Computed values

Pd<sub>3</sub>CuAs [P2<sub>1</sub>/m] by r2SCAN → interband part of Im ε(ω) at a photon energy of 0.5 eV 67, interband part of Im ε(ω) at a photon energy of 0.75 eV 52, interband part of Im ε(ω) at a photon energy of 1 eV 47, interband part of Im ε(ω) at a photon energy of 1.25 eV 32, interband part of Im ε(ω) at a photon energy of 1.5 eV 27, interband part of Im ε(ω) at a photon energy of 2 eV 18
Ba<sub>2</sub>PdAl<sub>3</sub> [P6<sub>3</sub>/mmc] by r2SCAN → interband part of Im ε(ω) at a photon energy of 3 eV 14, interband part of Im ε(ω) at a photon energy of 5 eV 5.5
Zr<sub>3</sub>RhC [Cmcm] by r2SCAN → interband part of Im ε(ω) at a photon energy of 3 eV 12, interband part of Im ε(ω) at a photon energy of 5 eV 9.9
stannite-type Cu<sub>2</sub>ZnGeTe<sub>4</sub> by r2SCAN+rVV10 → interband part of Im ε(ω) at a photon energy of 3 eV 9.4, interband part of Im ε(ω) at a photon energy of 5 eV 9.7
La2RhAgIn [P21/m] by r2SCAN → interband part of Im ε(ω) at a photon energy of 0.5 eV 61, interband part of Im ε(ω) at a photon energy of 0.75 eV 52, interband part of Im ε(ω) at a photon energy of 1 eV 36, interband part of Im ε(ω) at a photon energy of 1.25 eV 27, interband part of Im ε(ω) at a photon energy of 1.5 eV 22, interband part of Im ε(ω) at a photon energy of 2 eV 18
Ca<sub>2</sub>Pd<sub>3</sub>As<sub>3</sub> [Immm] by r2SCAN → interband part of Im ε(ω) at a photon energy of 3 eV 8.9, interband part of Im ε(ω) at a photon energy of 5 eV 6.1
SrPt<sub>3</sub>Al<sub>5</sub> [Cmcm] by r2SCAN → interband part of Im ε(ω) at a photon energy of 0.5 eV 74, interband part of Im ε(ω) at a photon energy of 0.75 eV 48, interband part of Im ε(ω) at a photon energy of 1 eV 30, interband part of Im ε(ω) at a photon energy of 1.25 eV 27, interband part of Im ε(ω) at a photon energy of 1.5 eV 23, interband part of Im ε(ω) at a photon energy of 2 eV 11
ScAg<sub>3</sub>Zn<sub>4</sub> [P4/mmm] by r2SCAN → interband part of Im ε(ω) at a photon energy of 3 eV 18, interband part of Im ε(ω) at a photon energy of 5 eV 5.4